Computed values

At the r2SCAN+rVV10 level, a 4-atom Nb cluster on monolayer 1T-HfS2 (unreacted with the surface) (remark: this method missed its lab check; rests on an intact structure that is metastable against reacting with the surface; the flat form isn't level) shows an energy of the heaped or upright form less the flat-lying form of -0.52 eV.
At the harmonic transition-state theory on RPBE//rev-vdW-DF2 level, the reaction CuI* + Al* → AlI* + Cu* on Al/Cu-terminated η2-CuAl(001) (axes b < c < a) shows a log10 of the forward rate constant in s⁻¹ (200 °C, per site at unit coverages) of 5.1, a log10 of the forward rate constant in s⁻¹ (300 °C, per site at unit coverages) of 6.4, a log10 of the forward rate constant in s⁻¹ (400 °C, per site at unit coverages) of 7.3 and a log10 of the backward rate constant in s⁻¹ (300 °C, per site at unit coverages) of 10.3.
According to r2SCAN ΔSCF on r2SCAN+rVV10 geometries, a Cl atom (in Cl2Si; bonded to Si; one of 2 alike) of reacted SiH2Cl2 (split into Cl2Si (on Pt) and 2 × H (on Pt)) on adsorbate-free Pt (111) facet (coverage 0.94 per nm²) (remark: its lab check passed, but had no case like this; other products may be lower) has a core-level Cl 2p3/2 binding energy (from the Fermi level, calibrated to one measured line) of 198.73 eV.
At the r2SCAN+rVV10 with HSE06 band edges level, an Au_{i} center in GeAsSe (No. 52) (remark: a lower state may be missing; spin-orbit coupling matters here, and is left out; less sure for a partly filled d or f shell) shows a transition level above valence band (+1/-1) of 1.80 eV and a transition level below conduction band (+1/-1) of 0.47 eV.
According to r2SCAN meta-GGA, a Zn atom (bonded to 4 O; 3.62 Å from the defect) at interstitial H (charge -1; as a hydroxyl; nearest metals Zn at 2.3 Å, Zn at 2.4 Å, Zn at 2.6 Å, Ga at 2.6 Å and Zn at 2.6 Å) in amorphous Ga-Zn oxide (Ga:Zn = 1:5) (remark: such values missed their lab check; a learned potential made the glass; metals trap two of the electrons, and in HSE06 such forms are almost never as stable as charge +1; includes a lasting rearrangement of the glass) has a quadrupole coupling C_Q of ⁶⁷Zn of 22.4 MHz and a field-gradient asymmetry η of 0.46.
At the r2SCAN meta-GGA level, a P_{N}-Cd_{Ga} pair in GaN (gallium nitride) (in its lowest form at each charge) (remark: not checked against measurements) shows a relaxation volume (charge 0) of 21.1 Å³, a slope of the formation energy with tensile biaxial strain in the (001) plane (charge 0) of -350 meV/%, a slope of the formation energy with tensile strain under uniaxial stress along [100] (charge 0, minimum over orientations) of -174 meV/% and a slope of the formation energy with tensile strain under uniaxial stress along [100] (charge 0, maximum over orientations) of -90 meV/%.
At the optB88-vdW//rev-vdW-DF2 level, the reaction Ni(CH2CHCH)* → Ni* + CH2CHCH* on Ni-terminated δ-Ni2Si(100) (axes b < a < c) precovered with 8.6 SiCl per nm² (1.05 nm² cell) (remark: the same calculation in rev-vdW-DF2 missed its lab check on clean surfaces' barriers; the layer has a lower arrangement that the search missed; the barrier may be far too high, as the path may not begin at the reactant's lowest pose; the saddle has no imaginary mode on a rigid slab; the layer rearranges into a higher form than its reference, and a lower one may exist) shows an energy of the transition state less that on the clean surface, both relative to the gas of 3.40 eV.
According to PBEsol on HSE06 geometries, vanadium at the Ga position in β-gallium(III) oxide (charge +1, spin 1/2, on the Ga site with 6 O at a mean 2.00 Å, about Cs symmetry, nucleus: V with 6 O at 1.87 to 2.07 Å, part of the defect and with the most spin) (remark: transition-metal guests' couplings missed their lab check; the orbital term is left out, and may be large) has an isotropic ⁵¹V hyperfine coupling a of -101 MHz and an axial ⁵¹V hyperfine coupling b (A∥ = a + 2b) of -99.9 MHz.
According to r2SCAN meta-GGA, an O atom (bonded to 1 In and 3 Zn; 3.72 Å from the defect) at interstitial H (charge +1; as a hydroxyl; nearest metals In at 2.4 Å, Zn at 2.4 Å, Zn at 2.5 Å, Zn at 2.6 Å and Zn at 2.7 Å) in In-Ga-Zn oxide (amorphous, 2:1:3 metal atomic ratio) (remark: not checked against measurements; a learned potential made the glass; without the cell's charged background, about 0.2 eV higher per unit of positive charge; with the core hole its sign may differ) has an initial-state O 1s binding-energy shift (relative to its element's mean in the defect-free film) of -0.74 eV and an initial-state O 1s binding-energy shift (relative to the same atom without the defect) of 0.01 eV.
According to RPBE on r2SCAN+rVV10 geometries, a wurtzite AlN(0001) thin-film capacitor with its top and bottom Pt(111) electrodes shorted together (8 cation planes thick, fcc Pt strained to fit the film, abrupt single-domain model, with 1/3 N removed for each outermost cation at its top interface, polarized away from the top interface) (remark: not checked against measurements; an electrode reconstructed; an electrode reconstructed in the reference capacitor; includes any change in the interface's reconstruction) has an energy change from the stoichiometric interface (relative to N2 at 0 K, uncorrected) of 0.86 eV per N removed.
At the ωB97M-V/SMD//B3LYP-D4 with no outer waters level, aqueous [Bi(C2H3O2)2(H2O)5]⁺ (distorted dodecahedral, singlet, ligand bound by 3 carboxyl O; ligand, in any protonation state: acetate) shows a lowest Wiberg bond order from Bi to the ligand's carboxyl O of 0.28, a highest Wiberg bond order from Bi to the ligand's carboxyl O of 0.40, a lowest Wiberg bond order from Bi to water of 0.14 and a highest Wiberg bond order from Bi to water of 0.22.
At the r2SCAN+rVV10 on r2SCAN geometries level, one impact of a neutral 15 eV Ar atom on W(110) loaded with 14.2 F per nm², starting from the bare surface (incident along the normal, aimed at a point 0.1 Å from the highest atom, which is F, on a line that passes 0.08 Å from F 1.6 Å above the top and 1.37 Å from W at the top, slab at 0 K, at the moment of the greatest force on the projectile) (remark: not checked against measurements; one trajectory, not a mean) shows a potential energy (relative to the slab at rest and the projectile far away) of 6.29 eV.
According to PBEsol on HSE06 geometries, a Mn_{B} center in c-boron nitride (charge 0, spin 2, about D2d symmetry, nucleus: N with 4 B at 1.54 to 1.57 Å, 3.99 Å from the atom with the most spin, mean of 4 alike) (remark: the ground state is unsure) has an isotropic ¹⁴N hyperfine coupling a of 1.41 MHz, an axial ¹⁴N hyperfine coupling b (A∥ = a + 2b) of 0.23 MHz, a quadrupole coupling eQVzz/h of ¹⁴N of -0.42 MHz and a net spin on the atom (in its Voronoi cell) of 0.011 electrons.
According to HSE06 on r2SCAN geometries, an O atom (bonded to 3 In and 1 Ga at 1.89 to 2.40 Å) in In-Ga-Zn oxide (amorphous, 3:1:1 metal atomic ratio) (defect-free, quenched sample 6) (remark: such values missed their lab check; a learned potential made the glass) has a quadrupole coupling C_Q of ¹⁷O of -3.26 MHz.
At the DD-RSH-CAM level, a Ba_{Al} center in luzonite Ga0.75Al0.25As (an ordered alloy) (remark: this method missed its lab check) shows a transition level above valence band (+1/0) of 0.34 eV, a transition level below conduction band (+1/0) of 1.55 eV, a transition level above valence band (0/-1) of 0.75 eV and a transition level below conduction band (0/-1) of 1.14 eV.
According to r2SCAN+rVV10 with HSE06 band edges + a hydrogenic model with r2SCAN's band mass, an Er_{Cd} center in wurtzite cadmium sulphide (remark: this method missed its lab check; 4f levels left out) has a transition level above valence band (+1/0) of 2.20 eV and a transition level below conduction band (+1/0) of 0.03 eV.